Computed values

Q: What does HSE give for the (S_O + Cuᵢ) complex in monoclinic hafnium(IV) oxide (No. 14) (charge 0, spin 1/2, on the O site with 3 Hf at a mean 2.08 Å, about C1 symmetry, nucleus: O with 1 Cu at 1.98 Å and 3 Hf at 2.10 to 2.18 Å, 1.98 Å from the atom with the most spin) (remark: this charge is never the stable one)?
A: The Np↑ − Np↓ in the atom's PAW sphere is 0.042 electrons.

Task: estimate the CCSD(T)//ωB97X-D3(BJ) result for the gas-phase dissociation CrO2H(OiPr) → CrO2(OiPr) + H (remark: not checked against measurements; some of this molecule's thresholds have a large triples correction; spin-contaminated).
Answer: bond strength (BDE, 0 K) 2.61 eV

Q: What does r2SCAN+rVV10 give for polar orthorhombic (Pca21) Hf₀.₅Zr₀.₅O₂ with Ba on 3.12% of the cation sites and W on 3.12% of the cation sites (stress-free, one quasi-random Hf15Zr15BaWO64 cell, uniform polarization reversal with the polar and spacer layers swapping roles) (remark: this method missed its lab check; real films switch at far lower fields)?
A: The Ec (intrinsic, max. path slope, forward) is 9.6 MV/cm and the Ec,int from the path's maximum slope, backward direction is 9.4 MV/cm.

Q: What does ωB97M-V/SMD//B3LYP-D4 give for the aqueous cleavage of the Sn-N bond of Sn(OH)3-NHSn(OH)3 (a cluster model of the oxidised surface of a nitride of Sn) by H2O2 (keeping its O-O bond) (3 further explicit waters, etchant at 1 mol/L, a path on which the metal first binds the new group) (remark: this method missed its lab check; includes the metal's uptake of water; the metal may hold too few waters; forms with a further bridge, which can be much lower, were left out)?
A: The electronic energy of the first saddle point (Sn–O bond making with H transfer) relative to the separated-reactant asymptote is -165.8 kJ mol⁻¹, the E_elec(TS2, Sn–N breaking and H transfer) − E_elec(separated reactants) is -114.9 kJ mol⁻¹ and the electronic energy of the product complex relative to the isolated reactants is -193.7 kJ mol⁻¹.

Q: What does HSE06-D3(BJ)//r2SCAN+rVV10 give for the etch step (*Si)2(*SiH)Si• + CF3I(g) → (*Si)2(*SiH)SiI + CF3(g) (the dangling bond taking I from CF3I) on silicon (100) surface in the 2×1 reconstruction with one hydrogen atom at each end of every dimer (1.18 nm² cell) (remark: for a side route, as the step probably has no barrier; its k-points omit Γ, so the gap may be too wide)?
A: The computed gap between the highest occupied and lowest unoccupied levels of the thin slab at the TS, including surface states is 1.01 eV.

Q: What does rev-vdW-DF2 on r2SCAN+rVV10 geometries give for the reaction Sn-O + H2 → Sn-H + H-O of one molecule with one Sn-O bond in ZnSnO₃ glass (at one 2 Å bond picked as typical, with the attacked Sn bonded to 5 O, and the leaving O to 2 Sn and 1 Zn at angles of 126° and 132° to the bond) (remark: the same calculation in r2SCAN+rVV10 missed its lab check on reaction energies; a learned potential made the glass; the search is unsure in glasses with a metal; reducing the cations instead may be far more favourable; the attacked bond doesn't fully break)?
A: The energy change on reaction, starting from the free gas and the gas-free glass (negative when favoured) is 1.04 eV.

Task: estimate the HSE06 on r2SCAN geometries result for an H atom (neighbours Zn at 1.61 Å (which has 3 O), Zn at 1.64 Å (3 O); nearest O at 2.53 and 2.78 Å) at an O vacancy holding two H (charge 0; as two H on metals; the missing O was bonded to 4 Zn; nearest metals Zn at 1.6 Å, Zn at 2.1 Å, Zn at 2.1 Å, Zn at 2.7 Å and Zn at 3.5 Å) in amorphous gallium-zinc oxide (1:5 Ga:Zn) (remark: such values missed their lab check, which had only other elements; a learned potential made the glass; includes a lasting rearrangement of the glass).
Answer: NQCC C_Q for ²H 0.089 MHz and electric-field-gradient (EFG) asymmetry η 0.24

Task: estimate the harmonic transition-state theory on r2SCAN+rVV10//rev-vdW-DF2 result for the dissociation of adsorbed HCHO into HCO* and H* on Ru(0001) bearing 1.3 2,4-dimethylpentadienyl per nm² (1.59 nm² cell, dmpd: 2,4-dimethylpentadienyl) (remark: the same calculation in rev-vdW-DF2 missed its lab check on clean surfaces' barriers).
Answer: log10 kf(200 °C) in s⁻¹ 11.8, log10 kf(300 °C) in s⁻¹ 12.1 and log10 kf(400 °C) in s⁻¹ 12.3

Task: estimate the optB88-vdW//rev-vdW-DF2 result for the reaction Al(Cp)* → Al* + (Cp)* on Al-terminated Ni2Al3(10-11) (remark: this method puts whole depositions too far uphill).
Answer: energy of reaction with all species adsorbed separately -0.85 eV

Task: estimate the r²SCAN result for an O atom (bonded to 2 Ga and 2 Zn at 1.88 to 2.15 Å) in amorphous Ga-Zn oxide (Ga:Zn = 1:2) (defect-free, quenched sample 7) (remark: such values missed their lab check; a learned potential made the glass).
Answer: ¹⁷O QCC (C_Q) 3.71 MHz and electric-field-gradient (EFG) asymmetry η 0.89

Task: estimate the harmonic transition-state theory on RPBE//rev-vdW-DF2 result for Al(CH₃)Br* dissociation to Al(CH₃)* + Br* on the (110) face of Al-terminated D0₂₃ (ZrAl3-type) ZrAl₃.
Answer: log10 kf(200 °C) in s⁻¹ 11.8, log10 kf(300 °C) in s⁻¹ 11.9, log10 kf(400 °C) in s⁻¹ 12.0 and log10 kb (s⁻¹ per site, unit coverages) at 300 °C 10.4

Task: estimate the RPBE-D3(0) on r2SCAN+rVV10 geometries result for one H2 molecule on free-standing monolayer 1H-MoS2 with a vacancy of one Mo and three of its S neighbours (cut from the upper face) (remark: r2SCAN+rVV10 missed its lab check on the few such cases measured; the defect has reconstructed, with an atom moved to another site; one such state, which may not be the lowest).
Answer: energy of the chemisorbed state relative to the free gas molecule 0.234 eV

Task: estimate the LDA result for BaTiO₃ (perovskite, 8 f.u. cell, 1 Ce in place of Ti) (stress-free, space group R3m, pseudocubic axes a ≤ b ≤ c) (remark: not checked against measurements; includes local shifts around the defects).
Answer: average polar shift of Ti in the a direction 0.117 Å, mean Ti polar displacement ⟨ub⟩ 0.117 Å and polar displacement parallel to c averaged over titanium sites 0.117 Å

Task: estimate the RPBE result for fcc Rh symmetric tilt Σ5 (310)/[001] GB with Ge solute (one solute atom per 0.91 nm²) (remark: only its sign in r2SCAN was checked against measurements).
Answer: Δ(2γ_int) per solute atom in the Rice-Wang model, solute at its most stable site on either fracture surface (negative = embrittling) -0.84 eV

Task: estimate the r²SCAN result for O on Ge's site in diamond-cubic Ge (Fd-3m) (at the measured lattice, charge -1, C2v symmetry, local vibrational mode: the 2nd highest of 2).
Answer: harmonic vibrational frequency 319 1/cm, harmonic mode frequency ω (64-site supercell, Brillouin zone sampled at one point) 313 1/cm and ¹⁸O-labelled mode wavenumber in the harmonic approximation (label replacing the ¹⁶O of the defect) 313 1/cm

Task: estimate the r2SCAN+rVV10 result for an N atom (in C11H22HfN3; bonded to 2 C and Hf, and to Si of the surface; one of 2 alike) of reacted HfCp(NMe2)3 (split into C11H22HfN3 (on N and Si) and H (on N)) on bare β-Si3N4(0001) (coverage 0.67 per nm²) (remark: the surface is metastable, as it has a lower form; other products may be lower).
Answer: d_min(N–C) 1.48 Å, length of the longest nitrogen–carbon bond 1.50 Å, interatomic distance between bonded N and Hf atoms 2.37 Å, N–Si bond length to the surface 1.86 Å and height z (z = 0 at the top heavy atom of the adsorbate-free surface) 1.5 Å

Q: What does r2SCAN + harmonic transition-state theory give for V_O near the interfaces of SiO₂ on the two polar faces of 4H-SiC (3.1 Å into the amorphous SiO2 from interface 1, the Si face, (0001), of 4H-SiC against SiO2, total charge 0, reaction: Si-Si + a free H atom → Si• + H-Si, or a bridge of H) (remark: one path at one site in one model; only H's modes are counted, with one too many at the saddle; no tunnelling; not checked against measurements)?
A: The KIE (kH/kD) of the reverse reaction at 125 °C is 1.8 and the KIE (kH/kD) of the reverse reaction at 400 °C is 1.3.

Task: estimate the GGA-PBEsol result for the band of the umbrella of CH3 bonded to Si (3 modes per cell) at the reacting site before the step O-SiMe3* + SiH2(NEt2)2 → O-SiH2(NEt2)* + SiMe3(NEt2) (earlier: SiMe3(NMe2) binds at O-H and loses NMe2 as HNMe2) on hydroxylated (101) face of α-cristobalite SiO₂ with 4.9 OH nm⁻² present as single silanols (1.6 nm² cell) (remark: such values missed their lab check in r2SCAN+rVV10).
Answer: harmonic vibrational frequency (intensity-weighted average) 1216 1/cm

Q: What does r2SCAN+rVV10//rev-vdW-DF2 give for the reaction Mo(CH2CHCH2)4* → Mo(CH2CHCH2)3(CH2CHCH)* + H* on Mo(110) precovered with 9.1 NH per nm² (1.75 nm² cell) (remark: the same calculation in rev-vdW-DF2 missed its lab check on clean surfaces' barriers; the layer has a lower arrangement that the search missed; the layer rearranges into a higher form than its reference, and a lower one may exist; a lower path may have been missed; any barrier to entering the layer is left out)?
A: The transition-state level on the energy profile, with the gas-phase reactant as zero is -0.96 eV.

Q: What does PBEsol on HSE06 geometries give for Ni on Y's site in cubic Y2O3 (Ia-3) (charge -2, spin 1/2, on the Y site with 6 O at a mean 2.28 Å, about C1 symmetry, nucleus: O with 3 Y at 2.16 to 2.22 Å, 2.95 Å from the atom with the most spin)?
A: The Fermi contact hyperfine coupling a_iso of ¹⁷O is -5.90 MHz, the anisotropic part b of the ¹⁷O hyperfine interaction (A∥ = a_iso + 2b) is -3.12 MHz, the ¹⁷O quadrupole coupling constant is -0.78 MHz and the Voronoi spin population of the atom is 0.019 electrons.

Q: What does optB88-vdW//rev-vdW-DF2 give for the conversion of adsorbed CH₃OH to adsorbed CH₂OH plus adsorbed hydrogen on Ir(211) covered beforehand by 1.6 hfac per nm² (1.82 nm² cell, hfac: hexafluoroacetylacetonate) (remark: the same calculation in rev-vdW-DF2 missed its lab check on clean surfaces' barriers)?
A: The intrinsic activation energy of the surface step, from the adsorbed reactant is 0.69 eV and the ETS − E(separately adsorbed products) is 1.08 eV.

Task: estimate the HSE06-D3(BJ)//r2SCAN+rVV10 result for the etch step (*Ge)(*Si)(*SiH)GeH + HF(g) → (*Ge)(*Si)GeHF + *SiH2 (HF breaking the Ge-Si dimer bond) on Si0.5Ge0.5(100)-(2×1), with one H on each dimer atom (at the Ge that starts bonded to H at 1.54, Si at 2.40, Si at 2.46 and Ge at 2.44 Å, whose 2.46 Å bond breaks, 1.22 nm² cell) (remark: r2SCAN+rVV10 missed its lab check on barriers; one random arrangement of the alloy).
Answer: Ea (from the adsorbed state) 1.62 eV, transition-state energy relative to the separated reactants 1.42 eV, ΔE‡_rev 1.76 eV and largest energy rise from any state to a later one on the reaction profile (overall barrier) 1.62 eV

Task: estimate the r2SCAN-D4/SMD//B3LYP-D4 with 12 explicit outer waters result for the aqueous-phase reaction [Hf(OH)₂(H₂O)₆]²⁺ + C₆H₆O₂ → [Hf(C₆H₄O₂)(H₂O)₆]²⁺ + 2 H₂O (ligand, in any protonation state: catecholate) (remark: not checked against measurements, and ωB97M-V/SMD's mean absolute error on binding constants is 2.5 log units).
Answer: log_10 K (25 °C) 5.4

Q: What does r²SCAN give for an O atom (neighbours Ga at 1.85 Å (which has 4 O), Zn at 2.04 Å (4 O), In at 2.07 Å (5 O); 1.38 Å from the defect) at an O vacancy (charge +2; the missing O was bonded to 2 In and 1 Ga; nearest metals Ga at 2.0 Å, In at 2.4 Å, In at 2.4 Å, Zn at 3.1 Å and Ga at 3.3 Å) in In-Ga-Zn oxide (amorphous, 2:1:2 metal atomic ratio) (remark: such values missed their lab check; a learned potential made the glass)?
A: The ¹⁷O QCC (C_Q) is 4.23 MHz and the electric-field-gradient (EFG) asymmetry η is 0.50.

Q: What does r2SCAN on r2SCAN+rVV10 geometries give for the reaction Si-O + HBr → Si-Br + H-O of one molecule with one Si-O bond in amorphous SiOCN with 11 at.% H (Si₄₀O₄₀N₁₈C₁₀H₁₄ model) (at one 1.67 Å bond picked for a low product, with the attacked Si bonded to 3 O and 1 C, and the leaving O to 2 Si at an angle of 153° to the bond) (remark: the same calculation in r2SCAN+rVV10 missed its lab check on reaction energies; the glass is a bond-switching model)?
A: The energy change on reaction, starting from the free gas and the gas-free glass (negative when favoured) is -0.05 eV.

Q: What does HSE give for the point defect Sc_Ga in gallium monophosphide (GaP) (in its lowest form at each charge) (remark: not checked against measurements)?
A: The isotropic elastic dipole in charge state 0 (positive for lattice expansion) is 6.3 eV.

Task: estimate the r²SCAN result for the point defect O_As in gallium monoarsenide (GaAs) (net spin 1 μB at charge 0 and 0 μB at charge -1) (remark: one charge is never the lowest (negative U); one vibration describes it poorly; such values missed their lab check).
Answer: accepting-mode phonon energy ħΩ for charge state 0, along the 0/-1 configuration coordinate 14 meV, HR factor, q = -1, starting at the q = 0 geometry 25 and accepting-mode phonon energy ħΩ for charge state -1, along the 0/-1 configuration coordinate 18 meV

Q: What does r2SCAN with a full core hole give for an O atom (neighbours Ga at 1.82 Å (which has 4 O), Ga at 1.95 Å (4 O), Zn at 1.99 Å (4 O)) in amorphous Ga-Zn oxide (Ga:Zn = 5:1) (defect-free, quenched sample 6, 1 eV broadening, energy scale calibrated to ZnO's measured peak) (remark: such values missed their lab check; a learned potential made the glass)?
A: The leading-edge position of the O K-edge XAS at σ_abs = 0.25 Mb is 532.30 eV, the O K-edge XAS centroid (528–548 eV) is 538.77 eV, the E_peak (O K-edge XAS, peak 1 of 5) is 533.6 eV, the position of the 2nd of 5 oxygen K-edge absorption peaks is 536.8 eV, the oxygen K-edge NEXAFS peak position (3rd peak out of 5) is 539.5 eV and the energy of the 4th of 5 peaks in the oxygen K-edge X-ray absorption spectrum is 541.3 eV.

Task: estimate the r²SCAN result for an In atom (bonded to 4 O and 1 H; to 5 O without the defect; 2.20 Å from the defect) at an O vacancy holding one H (charge -1; as H on metal; the missing O was bonded to 2 In and 2 Zn; nearest metals Zn at 1.7 Å, In at 2.2 Å, Zn at 2.3 Å, In at 2.6 Å and Zn at 3.7 Å) in In-Ga-Zn oxide (amorphous, 3:1:1 metal atomic ratio) (remark: such values missed their lab check, which had only other elements; a learned potential made the glass; it may ionize in a larger cell; metals trap two of the electrons, and in HSE06 such forms are almost never as stable as charge +1).
Answer: ¹¹⁵In NMR quadrupolar coupling parameter C_Q 274 MHz and electric-field-gradient (EFG) asymmetry η 0.76

Q: What does HSE give for the point defect Ru_Zr in monoclinic zirconium(IV) oxide (charge +2, spin 1, about C1 symmetry, nucleus: O with 1 Ru at 1.84 Å and 2 Zr at 2.29 to 2.30 Å, 1.84 Å from the atom with the most spin) (remark: the ground state is unsure)?
A: The Np↑ − Np↓ in the atom's PAW sphere is 0.153 electrons.

Q: What does rev-vdW-DF2 on r2SCAN+rVV10 geometries give for one Cl atom on free-standing monolayer h-BN with a single N vacancy (the relaxed defect's two sides differ, and one is called the upper, at the transition state for passing through)?
A: The net magnetic moment is 0.00 Bohr magnetons, the μ_anti,max (PAW sphere) is 0.32 Bohr magnetons and the largest local magnetic moment (magnitude, within the PAW sphere) is 0.32 Bohr magnetons.

Task: estimate the r2SCAN+rVV10 on rescaled rev-vdW-DF2 geometries result for Pt in place of one Si atom 5.0 Å below the Si/Ti-terminated TiSi(210) surface (axes b < c < a) (remark: the same calculation in rev-vdW-DF2 missed its lab check on pure metals).
Answer: formation energy of substitutional Pt on the Si site (referenced to the elemental solids) 0.42 eV